Calculated properties

Calculations on a neutral B antisite on the Ga site in GaBN₂ (P3m1, No. 156) (36-atom cell, from the pure elements) with DFT-PBEsol yield a defect formation enthalpy ΔHf of -1.8 eV.
Calculations on ZrTi₂N₃ (P3̄m1, No. 164) with DFT-PBE yield an a-axis length of 3.094 Å and a unit-cell parameter c of 7.566 Å.
With SevenNet-0 (machine-learned potential), we obtain for KScHfSnO₆ (Pm, No. 6) a formation enthalpy of -2.6 eV per atom.
Calculations on As substituting for C (next to 3 Mo and 1 Si) in MoSiC2 (P63mc) (1 in 16) with PET-OMat-S (machine-learned potential) yield a substitutional energy of -0.1 eV.
Calculations on Be₃ZnO₄(010) surface (Amm2, No. 38) (10.2 Å film) with DFT-PBE yield a surface formation energy of 3.2 J m⁻².
Calculations on alpha-HGaO₂(010) surface (4.5 Å film) with DFT-PBEsol yield a surface formation energy of 1.3 J m⁻².
With DFT-PBEsol, we obtain for a substitutional Fe impurity at the Cu site in β-brass (CuZn) (6.25% Fe) an average DOS within approximately ±0.4 eV of the Fermi level of 0.291 states/eV per atom, a spin polarization near the Fermi level of -12.07 %, a total magnetic moment per cell of 1.348 μB and a maximum spin magnetic moment on a single atom of 1.850 μB.
With DFT-PBE, we obtain for Ba₂CaOsO₆(110) surface (Fm3̄m, No. 225) (6.0 Å film) a maximum spin magnetic moment on a single atom of 0.724 μB.
With DFT-r2SCAN, we obtain for a substitutional Pb impurity at the Ga site (next to 2 P and 2 Sb) in Ga₂AlP₂Sb (Imm2, No. 44) (under -2.25% of biaxial strain in the (001) plane ({001} on the underlying tetragonal axes), 1 in 10) a maximum spin magnetic moment on a single atom of 0.079 μB.
With SevenNet-0 (machine-learned potential), we obtain for CdZn₃O₄ (Pm, No. 6) a mean atomic volume of 13 Å^3/atom.
With DFT-PBEsol, we obtain for In substituting for Si in kalsilite (KAlSiO4) (P63) (1 in 6) a total magnetic moment per cell of 1 μB and a maximum spin magnetic moment on a single atom of 0.120 μB.
With DFT-r2SCAN, we obtain for ScAl5N6 (C2/m) a shortest interatomic distance of 1.971 Å.